DFT results

r²SCAN run on K3SbO4 in Pmn21 finished: E_form = -1.71 eV/atom
GGA-PBE run on La4O4SeS in P2/c finished: atomic volume = 20.4 A^3/atom
r²SCAN run on Ca2FeN2 in Ibam finished: atomic volume = 14.0 A^3/atom
r²SCAN run on Co2Cr3O8 in R-3m finished: E_form = -1.87 eV/atom
r2SCAN+rVV10 run on Bi in C2/c finished: net magnetization = 0.00 μB per atom
r2SCAN+U run on CrRuCl6 in P-31m finished: theoretical VBM–CBM gap = 0.69 eV
r²SCAN run on Cs2Hg2I5Br in P1, nonmagnetic calculation finished: theoretical VBM–CBM gap = 2.42 eV
r²SCAN run on GdAuSb in P63/mmc finished: energy released on N2 uptake = 2.68 eV per molecule, first-step N2 uptake by mass = 0.5 %
the learned potential PET-MAD, at its own relaxed structure and not DFT's run on Cu2AuZn in P4/nmm finished: equilibrium volume predicted by a machine-learned interatomic potential = 13.65 A^3/atom, MLFF-predicted E_form after MLFF relaxation = -0.087 eV/atom, machine-learned force field energy above the hull of competing phases at MLFF-optimised geometries = 38 meV/atom
r²SCAN run on TiAu2Zn in Fm-3m finished: atomic volume = 16.2 A^3/atom
r²SCAN run on Li2Ce2MgIr2 in Cmmm finished: atomic volume = 22.6 A^3/atom
GGA-PBE run on KTiMnH7 in C2/m finished: E_form = -0.18 eV/atom
r²SCAN run on U2NiC2 in I4/mmm finished: atomic volume = 14.6 A^3/atom
r2SCAN+rVV10 run on K2Cu3SiF12 in Pn-3m finished: D_calc = 3.73 g/cc, cohesive energy = 4.24 eV/atom
r²SCAN run on Rb2NaFe3O6 in I212121 finished: atomic volume = 15.9 A^3/atom
r²SCAN run on PrMg5Pt3 in Amm2 finished: current spin polarization P (majority minus minority) = 0.0 %
HSE run on Li6AlSb3 in Imm2 finished: theoretical min. direct gap = 1.04 eV
r²SCAN run on CaRuRhP2 in P4/nmm finished: atomic volume = 15.9 A^3/atom
r2SCAN+rVV10 run on CdI2-type Zn(OH)2 finished: E_form = -1.29 eV/atom; vs measured: Zn(OH)2 (beta): formation enthalpy = -641.91 kJ/mol (298 K)
GGA-PBE run on Ca2Ru3B5 in C2 finished: D_calc = 5.21 g/cc, energy relative to the most stable decomposition products = -99 meV/atom, cohesive energy = 5.93 eV/atom, D(E_F) = 0.26 per eV per atom
GGA-PBEsol run on barite-type EuSO4 finished: Hubbard-I f-to-conduction-band excitation energy = 3.9 eV
r2SCANh run on CdHfO3 in I4/mcm finished: theoretical VBM–CBM gap = 2.49 eV
r2SCAN0 run on LiBePO4 in I-4 finished: theoretical VBM–CBM gap = 9.95 eV
r²SCAN run on Cs2TlAlF6 in Fm-3m finished: net magnetization = 0.00 μB per atom
r²SCAN run on 1T-HfSe2 in P-3m1 finished: atomic volume = 26.6 A^3/atom
r2SCAN+rVV10 run on KGeCl3 in R-3 finished: D_calc = 2.42 g/cc, energy relative to the most stable decomposition products = 70 meV/atom, cohesive energy = 3.26 eV/atom
r2SCAN+rVV10 run on stannite CuZn2GaSe4 in I-42m finished: atomic volume = 22.0 A^3/atom
r²SCAN run on PtIn2 in Fm-3m finished: net magnetization = 0.00 μB per atom
r²SCAN run on LaRh2Cu2B in Cmm2 finished: atomic volume = 15.0 A^3/atom
GGA-PBE run on SrIrAs in P213 finished: net magnetization = 0.00 μB per atom
r2SCAN+U run on V3F10 in C2/m finished: atomic volume = 13.8 A^3/atom
r²SCAN run on Mn4SeS3 in P-6m2 finished: net magnetization = 0.00 μB per atom